Computed values

We ran r2SCAN on a Zn atom (bonded to 4 O; 3.61 Å from the defect) at an O vacancy (charge 0; the missing O was bonded to 2 Ga and 1 Zn; nearest metals Ga at 1.4 Å, Zn at 1.4 Å, Ga at 2.1 Å, Zn at 3.5 Å and Zn at 3.6 Å) in a-InGaZnO4 model prepared by cooling at 3 K/ps (remark: not checked against measurements; a learned potential made the glass; with the core hole its sign may differ) and found that its initial-state chemical shift of the Zn 1s binding energy from its mean in the defect-free film is 0.03 eV and its Zn 1s BE shift (initial state only, same atom, defective minus pristine) is 0.03 eV.